DFT results

When Cu on Al's site at the P core of the 30° Shockley partial in AlP (F-43m) (Burgers vector 1/6⟨112⟩, line along ⟨110⟩, glide plane (111), core structure: glide set, with its core atoms paired along the line, one defect per 15.5 Å of line) is calculated with r2SCAN meta-GGA (remark: this method missed its lab check in Si; the clean dislocation would itself be charged; includes the potential of a charged line, which depends on the cell), the segregation energy to the dislocation for charge state -1, sign chosen so that positive means attraction is 0.95 eV.
We ran dielectric-dependent r2SCAN hybrid on r2SCAN geometries on substitutional W on the Si site at the 90° Shockley partial dislocation in Si (elemental silicon) (Fd-3m) (Burgers vector 1/6⟨112⟩, line along ⟨110⟩, glide plane (111), core structure: glide set, with the double-period reconstruction, one defect per 15.4 Å of line) (remark: the same calculation in r2SCAN missed its lab check) and found that its binding energy to the dislocation (positive = attractive) for a mid-gap Fermi level, charge state -1 at the core and 0 in the bulk is 0.80 eV.